compound; symmetry; system; theory; remark; result
ordered In0.75Al0.25N; P3m1, no. 156; N(i)^0, calculated in a cell of 32 atoms; r2SCAN0; -; "calculated E_LUMO − E_HOMO 0.000 eV; net magnetic moment of the simulation cell (spin only) 1 Bohr magnetons; maximum site-projected spin moment 0.506 Bohr magnetons"
AlGaInSb3; P3m1, no. 156; -; DFT (r2SCAN); -; calculated E_LUMO − E_HOMO 0.164 eV
Al5InN6; P3m1, no. 156; O(N) (site 2 of 6), with 16.7% oxygen; hybrid DFT (HSE06); -; calculated E_LUMO − E_HOMO 0.000 eV
CuPt-type In0.5Ga0.5As; -; Sn(Ga), 1-in-7 replacement; DFT (r2SCAN); -; calculated E_LUMO − E_HOMO 0.000 eV
InTe; P63/mmc; Pb substituting for In, under -1.2% of biaxial strain in the (0001) plane, 1 in 16; LAK; doubtful: the moment doesn't fit the electron count, so bands are partly filled on this k-mesh; calculated E_LUMO − E_HOMO 0.000 eV
Mo3S5Se3W; Pm, no. 6; V(S)^0 (site 3 of 5), calculated in a cell of 24 atoms; DFT (PBEsol); -; calculated E_LUMO − E_HOMO 0.052 eV
ordered MoSe0.5Te1.5; P3m1, no. 156; Sb(Te) (site 2 of 3), with 16.7% antimony; DFT (r2SCAN); -; calculated E_LUMO − E_HOMO 0.000 eV
FePS3; -; V(Fe)^0 in a sheet, calculated in a cell of 30 atoms; HSEsol; -; "calculated E_LUMO − E_HOMO 1.901 eV; net magnetic moment of the simulation cell (spin only) 2 Bohr magnetons; maximum site-projected spin moment 0.803 Bohr magnetons"
CO2Si2; -; Ga(Si) in a sheet, 1-in-8 replacement; hybrid DFT (HSE06); -; calculated E_LUMO − E_HOMO 0.000 eV
As2Ga3Sb; P3m1, no. 156; -; DFT-LDA; -; calculated E_LUMO − E_HOMO 0.000 eV
ordered Ge0.0625Si0.9375; Amm2, no. 38; V(Si)^0 (site 6 of 8), calculated in a cell of 32 atoms; DFT (PBEsol); -; calculated E_LUMO − E_HOMO 0.000 eV
ordered Si0.5Ge0.5; P1, no. 1; -; AM05; -; calculated E_LUMO − E_HOMO 0.000 eV
Al2AsBi; P3m1, no. 156; -; AM05; -; calculated E_LUMO − E_HOMO 0.000 eV
AlAs5Ga3In; P1, no. 1; Ga(As)^0 (next to 1 Al, 2 Ga and 1 In), calculated in a cell of 30 atoms; DFT-LDA; -; calculated E_LUMO − E_HOMO 0.000 eV
Ga3InS2Te2; P3m1, no. 156; As(Te) (site 2 of 2), 1-in-8 replacement; r2SCAN+rVV10; -; calculated E_LUMO − E_HOMO 0.000 eV
GeSi5; Pm; Ga substituting for Si (site 1 of 10), 10% Ga; DFT (PBEsol); -; calculated E_LUMO − E_HOMO 0.000 eV